First-principles data

WC (space group P-6m2), free-standing 0.71 nm thick (0001) film, 5 atomic layers, both faces W-terminated, with 6.8 O atoms/nm² adsorbed in an ordered layer on the top face, 300 K, current along [11-20] by RPBE on rescaled r2SCAN geometries (remark: not checked against measurements) → ballistic conductance normalised to width 4.12 G₀/nm, Sharvin conductance per unit area 0.447 ×10¹⁵ S/m², (G_bal/A)/(G_bal/A)_bulk 1.62, electrical conductivity normalized to the bulk value for the same constant relaxation time 1.49, ballistic conductance normalized to the clean-film value in the same crystallographic direction 0.790
TiN (space group Fm-3m), free-standing 1.06 nm thick (100) film, 5-atomic-layer slab, ordered O adsorption on the top side at a coverage of 5.6 × 10¹⁴ atoms/cm², conduction along [011] at 300 K by PBEsol on rescaled r2SCAN geometries (remark: not checked against measurements; partly reconstructed from the ideal cut) → ballistic conductance per unit width at E − EF = -0.2 eV 12.1 G₀/nm, ballistic conductance per unit width at E − EF = -0.1 eV 12.4 G₀/nm, ballistic conductance per unit width at E − EF = +0.1 eV 14.2 G₀/nm, ballistic conductance per unit width at E − EF = +0.2 eV 15.7 G₀/nm